[LC-ωPBE-D3(BJ)/SMD//B3LYP-D4] the aqueous oxidation of the Si-Si bond of SiH2-SiH2 in the ring SiH2(SiH2)4 (a cluster model of amorphous silicon) by H2O2, 3 further explicit waters, etchant at 1 mol/L, multistep oxidation (remark: this method missed its lab check): G(reactant complex) − G(separated reactants) at 25 °C = 29.8 kJ/mol, Gibbs free energy change for forming the intermediate adduct from the separated reactants at 25 °C = 102.5 kJ/mol, second transition-state free energy at 25 °C for silicon–oxygen bond formation with hydrogen transfer and cleavage of the Si–Si and O–O bonds, referenced to infinitely separated reactants = 153.4 kJ/mol, G_rel of the product complex (25 °C, reference: infinitely separated reactants) = -456.9 kJ/mol
[DLPNO-CCSD(T)/CBS//B3LYP-D4 plus ωB97M-V/SMD solvation] the aqueous cleavage of the Si-Si bond of SiH2(SiH3)-SiH3 (a cluster model of silicon) by OH⁻, 1 further explicit water, etchant at 1 mol/L, associative path (remark: this method missed its lab check; with so few waters the separated reactants lie too high, so the etchant seems too reactive): G(reactant complex) − G(separated reactants) at 25 °C = 27.1 kJ/mol, ΔG(INT1, adduct) at 25 °C relative to separated reactants = 11.4 kJ/mol, Gibbs energy change from the separated reactants to transition state 2 (Si–Si bond scission) at 25 °C = 19.5 kJ/mol, Gibbs energy of the 2nd intermediate with respect to the infinitely separated reactants at 25 °C (bond ruptured, new group attached to the centre) = 10.4 kJ/mol, ΔG(TS3, H transfer) vs. separated reactants at 25 °C = 11.9 kJ/mol, G_rel of the product complex (25 °C, reference: infinitely separated reactants) = -76.6 kJ/mol
[DLPNO-CCSD(T)/CBS//B3LYP-D4 plus ωB97M-V/SMD solvation] Si-H oxidation in Si(SiH3)2(OH)-H by H2O2 with F⁻ in water (Si cluster model), 3 extra waters included explicitly, relative to the preassociated etchant at 1 M, multistep oxidation path (remark: this method missed its lab check): G(reactant complex) − G(separated reactants) at 25 °C = 15.3 kJ/mol, Gibbs free energy change for forming the intermediate adduct from the separated reactants at 25 °C = 48.0 kJ/mol, G_rel of TS2 (H–O formation + Si–H scission + O–O scission + H transfer, 25 °C, zero at isolated reactants) = 87.3 kJ/mol, G_rel of the product complex (25 °C, reference: infinitely separated reactants) = -429.9 kJ/mol
[ωB97M-V/SMD//B3LYP-D4] rupture of the Si-B bond between SiH2(OH) and BH3 in the monoanionic boron-doped silicon cluster by the NH2O⁻ anion in water, direct mechanism with no adduct intermediate, 3 additional explicit waters, etchant concentration 1 mol/L (remark: this method missed its lab check; continuum solvation is poor at so high a charge): G(reactant complex) − G(separated reactants) at 25 °C = 13.6 kJ/mol, Gibbs free energy change from the isolated reactants to the first transition state, which involves hydrogen transfer, at 25 °C = 127.7 kJ/mol, G_rel (intermediate, scissile bond intact, 25 °C, zero at separated reactants) = 66.9 kJ/mol, relative free energy of the second TS (reference: separated reactants), Si–O bond forming as the Si–B bond breaks, 25 °C = 72.1 kJ/mol, G_rel of the product complex (25 °C, reference: infinitely separated reactants) = -93.8 kJ/mol
[LC-ωPBE-D3(BJ)/SMD//B3LYP-D4] aqueous reaction of water with the SiGe model cluster GeH2(SiH3)-SiH3 that breaks the Ge–Si bond, direct reaction in pure water with 2 more waters included explicitly, no intermediate adduct (remark: this method missed its lab check): G(reactant complex) − G(separated reactants) at 25 °C = 23.1 kJ/mol, activation free energy with respect to the isolated reactants at 25 °C (Ge–Si scission with Ge–O formation and H transfer) = 224.0 kJ/mol, G_rel of the product complex (25 °C, reference: infinitely separated reactants) = 37.0 kJ/mol
[PBE0-D3(BJ)/SMD//B3LYP-D4] HF2⁻ attack on a TaO(OH)2-OTaO(OH)2 cluster representing Ta2O5 with Ta–O bond rupture in aqueous medium, 1 supplementary explicit water, [etchant] 1 mol/L, the new group coordinating to the metal as the first step (remark: this method missed its lab check; includes the metal's uptake of water; the metal may hold too few waters; with so few waters the separated reactants lie too high, so the etchant seems too reactive; forms with a further bridge, which can be much lower, were left out): G(reactant complex) − G(separated reactants) at 25 °C = -13.0 kJ/mol, Gibbs free energy of the first transition state (Ta-F bond formation) relative to the separated reactants at 25 °C = -6.8 kJ/mol, ΔG(INT1) at 25 °C relative to separated reactants (scissile bond intact, incoming non-water ligand coordinated to the metal) = -66.9 kJ/mol, ΔG(separated reactants → TS2) for Ta–F bond formation with transfer of H at 25 °C = -40.0 kJ/mol, second-intermediate free energy referenced to the free reactants (bond not yet broken, entering group other than water bonded to the metal, 25 °C) = -104.0 kJ/mol, Gibbs free energy of TS3 (Ta-O bond cleavage) relative to the separated reactants at 25 °C = -50.9 kJ/mol
[DLPNO-CCSD(T)/CBS//B3LYP-D4 plus ωB97M-V/SMD solvation] Si-C bond breaking by NH2O⁻ in the water-solvated Si(OH)2F-CH3 cluster model of a low-permittivity organosilicate, extra explicit waters: 3, etchant: 1 M, mechanism: associative (remark: this method missed its lab check): G(reactant complex) − G(separated reactants) at 25 °C = -31.7 kJ/mol, Gibbs free energy of the first transition state (Si-O bond formation) relative to the separated reactants at 25 °C = 15.3 kJ/mol, ΔG(INT1, adduct) at 25 °C relative to separated reactants = -14.0 kJ/mol, ΔG(separated reactants → TS2) for Si–O bond formation with transfer of H at 25 °C = 75.8 kJ/mol, Gibbs free energy change from the separated reactants to the second intermediate, an adduct, at 25 °C = 60.0 kJ/mol, relative Gibbs free energy G_rel of TS3 versus separated reactants, Si-C bond breaking and H transfer, 25 °C = 123.2 kJ/mol
[ωB97M-V/C-PCM//B3LYP-D4] the aqueous oxidation of the Ge-Ge bond of Ge(GeH3)3-GeH3 (a cluster model of germanium) by H2O2 with NH3, 3 further explicit waters, etchant at 1 mol/L, its parts already together, one-step oxidation (remark: this method missed its lab check): G(reactant complex) − G(separated reactants) at 25 °C = 44.8 kJ/mol, G_rel of the product complex (25 °C, reference: infinitely separated reactants) = -289.7 kJ/mol
[ωB97M-V/SMD//B3LYP-D4] Ge–Si bond oxidation by aqueous H2O2/NH3 in the Ge(SiH3)2(OH)-SiH3 cluster model of SiGe, 3 extra waters included explicitly, relative to the preassociated etchant at 1 M, multistep oxidation path (remark: this method missed its lab check): G(reactant complex) − G(separated reactants) at 25 °C = 17.5 kJ/mol, ΔG at 25 °C from the separated reactants to the first transition state (Si–O bond formation with hydrogen transfer) = 49.3 kJ/mol, G_rel (intermediate, scissile bond intact, 25 °C, zero at separated reactants) = 41.4 kJ/mol, Gibbs energy of the second transition state relative to the separated reactants (Ge-O forms, Ge-Si breaks and O-O breaks, 25 °C) = 55.8 kJ/mol, G_rel of the product complex (25 °C, reference: infinitely separated reactants) = -413.7 kJ/mol
[ωB97M-V/C-PCM//B3LYP-D4] cleavage of the Si–O bond in the Zr silicate model cluster SiF3-OZr(OH)3 by aqueous OH⁻, extra explicit waters: 3, etchant: 1 M, mechanism: associative (remark: this method missed its lab check; includes the metal's uptake of water; the metal may hold too few waters; forms with a further bridge, which can be much lower, were left out): G(reactant complex) − G(separated reactants) at 25 °C = -112.8 kJ/mol, ΔG at 25 °C from the separated reactants to the first transition state (Si–O bond formation with hydrogen transfer) = -88.3 kJ/mol, ΔG(INT1, adduct) at 25 °C relative to separated reactants = -129.0 kJ/mol, ΔG‡ of TS2 (2 H transfers) measured from the separated reactants at 25 °C = -84.2 kJ/mol, Gibbs free energy change from the separated reactants to the second intermediate, an adduct, at 25 °C = -104.3 kJ/mol, Gibbs energy at 25 °C of the third activated complex (formation of the Si–O bond and transfer of hydrogen) taking the separated reactants as zero = -83.0 kJ/mol
[PBE0-D3(BJ)/SMD//B3LYP-D4] H3O⁺-assisted hydrolysis of In(OH)2(H2O)–PH2 (a cluster mimicking InP) at the In–P bond in water, no additional explicit waters, 1 M etchant, hydrolysis path (remark: this method missed its lab check; includes the metal's uptake of water; the metal may hold too few waters; with so few waters the separated reactants lie too high, so the etchant seems too reactive): G(reactant complex) − G(separated reactants) at 25 °C = -94.6 kJ/mol, free energy of transition state TS1 above the separated reactants, transfer of 2 H, 25 °C = 2.3 kJ/mol, G_INT − ΣG(isolated reactants) at 25 °C for the intact-bond intermediate with nothing new on the metal apart from water = -51.3 kJ/mol, G_rel of the product complex (25 °C, reference: infinitely separated reactants) = -21.4 kJ/mol
[r2SCAN-D4/SMD//B3LYP-D4] water-induced Hf–N bond breaking at an oxidized hafnium nitride surface under aqueous conditions (cluster model: Hf(OH)3-NHHf(OH)3), model with 3 extra explicit waters, bond hydrolysis in pure water (remark: this method missed its lab check; includes the metal's uptake of water; the metal may hold too few waters; forms with a further bridge, which can be much lower, were left out): G(reactant complex) − G(separated reactants) at 25 °C = -171.0 kJ/mol, ΔG‡ (Hf–N cleavage, 25 °C, vs. separated reactants) = -110.0 kJ/mol, G_rel of the product complex (25 °C, reference: infinitely separated reactants) = -205.3 kJ/mol